Computed values

Q: What does GGA-PBEsol give for B2 CoFe in Pm-3m?
A: The near-Fermi-level density of states (DOS, window half-width ≈ 0.4 eV) is 0.899 states/eV per atom, the spin polarisation of the electronic states near the Fermi level is -66.46 % and the maximum atom-resolved spin moment is 2.701 μB.
Experimentally, it has an ordered moment of 2.9 μB (for Fe, ordered alloy, neutron diffraction and magnetometer).

Q: What does r2SCAN meta-GGA give for Al-site Ga (Ga_{Al}) (site 2 of 4) in Hf3NbAl8 in Cm (site fraction 1/24)?
A: The unit cell dimension a is 9.038 Å, the b is 5.219 Å, the lattice constant c is 9.028 Å, the mean dopant–neighbour distance over the 6 closest atoms is 2.614 Å and the ΔV_atom/V_atom is -0.203 %.

Task: estimate the HISS result for Ca2Al3Ga5 in C222.
Answer: near-Fermi-level density of states (DOS, window half-width ≈ 0.4 eV) 0.217 states/eV per atom

Task: estimate the r²SCAN+D3(BJ) result for Y6MoO12 in R-3.
Answer: E_f -3.61 eV per atom

Q: What does MS-B86bl give for a neutral In-on-Ba antisite defect (In_{Ba}) in BaIn2Sb in P4mm (32-atom host supercell, chemical potentials taken from the elemental phases) (remark: doubtful: it includes the strain energy of another functional's geometry)?
A: The formation energy is 2.41 eV.

Task: estimate the SevenNet-l3i5 (machine-learned potential) result for the (100) surface of Au2SnBi in Pmmn (8.8 Å slab).
Answer: γ_surf 0.39 J m⁻²

Task: estimate the HSE06 hybrid DFT result for the (110) surface of GdPtSi in I41md (7.2 Å film).
Answer: calculated band-gap energy 0.00 eV

Q: What does HSE06 hybrid DFT give for a neutral Al-on-Cu antisite defect (Al_{Cu}) (next to 4 Al, 6 Cu and 2 Ni) in NiCu5Al2 in P4/mmm (32-atom host supercell, chemical potentials taken from the elemental phases) (remark: doubtful: it includes the strain energy of another functional's geometry)?
A: The formation energy is -0.52 eV.

Task: estimate the r2SCAN meta-GGA result for a neutral vacancy on the Ga sublattice (V_{Ga}) in Pd4GaAl3 in R3 (calculated in a cell of 32 atoms).
Answer: average nearest-neighbor outward relaxation at the defect site -0.009 Å and largest atomic shift in the host crystal 0.049 Å

Task: estimate the MACE-MPA-0 (machine-learned potential) result for SrCaWO5 in P1.
Answer: V/N 16.6 Å³ per atom

Q: What does SOGGA give for a neutral Bi-on-Pd antisite (site 2 of 5) in ZrPd14Bi in P4/mmm (32-atom cell)?
A: The near-Fermi-level density of states (DOS, window half-width ≈ 0.4 eV) is 0.886 states/eV per atom.

Task: estimate the PET-OMat-S+D3(BJ) (machine-learned potential) result for KNa2VO4 in I-42m.
Answer: shear modulus (VRH average) 18.95 GPa, polycrystalline Young's modulus (Hill) 49.78 GPa, stiffness matrix element C11 104.1 GPa, stiffness matrix element C12 23.60 GPa, stiffness matrix element C13 33.01 GPa and stiffness matrix element C33 44.02 GPa

Q: What does rVV10 give for a neutral vacancy on the Cl sublattice (V_{Cl}) (site 4 of 6) in SbBrCl3 in P1 (calculated in a cell of 30 atoms)?
A: The net spin magnetization integrated over the cell is 1 μB and the maximum atom-resolved spin moment is 0.149 μB.

Q: What does PET-OMAD-S (machine-learned potential) give for zinc blende boron arsenide?
A: The E_f is -0.02 eV per atom.

Q: What does GGA-PBEsol give for the (11-20) surface of CsBiSTe in R3m (6.5 Å slab)?
A: The γ_surf is 0.36 J m⁻².

Q: What does GGA-PBEsol give for NbV4Pt5 in P4/mmm?
A: The stiffness matrix element C33 is 452.4 GPa, the stiffness matrix element C44 is 172.2 GPa, the Hill-averaged Poisson ratio is 0.264, the vL (polycrystal) is 5.586 km s⁻¹, the S-wave velocity of the polycrystalline material is 3.163 km s⁻¹ and the Debye temperature from elastic wave velocities is 432.6 K.